Simulation summary

Task: estimate the ωB97M-V//ωB97X-D3(BJ) result for gaseous Co(NH2)(iPr-amd)⁺ (quintet, cation of: amido(N,N'-diisopropylacetamidinato)cobalt) (remark: the singlet is spin-contaminated, so the true gap may differ much; a ground state's spin is unsure).
Answer: singlet energy relative to the quintet (without ZPE) 0.44 eV